Calculated properties

BaPdRuSiGe (C222), 2 + 2 superlattice / DFT (PBEsol) / volume per atom: 20 Å³ per atom